FeCo3Pt in P2_1/m, monoclinic, -0.75% equibiaxial strain in (001) by HISS (remark: doubtful: the cells may be in different spin or electronic states, so their differences needn't come from the stated change) -> density of states within about 0.2 eV of the Fermi level 0.202 states/eV per atom, spin polarisation near the Fermi level -13.07 %, largest spin moment on one atom 3.410 μB
hexagonal gallium telluride by LDA -> density of states within about 0.2 eV of the Fermi level 0.017 states/eV per atom
Mg4Pt2GaGe in P-6m2, hexagonal by mBEEF -> density of states within about 0.2 eV of the Fermi level 0.158 states/eV per atom
Mn2CoIn in F-43m, +2.4% biaxial strain in the (001) plane, other dimensions held by SOGGA (remark: doubtful) -> density of states within about 0.2 eV of the Fermi level 0.723 states/eV per atom, mean Fermi velocity 1.867 10⁵ m/s, spin polarisation near the Fermi level -5.40 %, largest spin moment on one atom 3.254 μB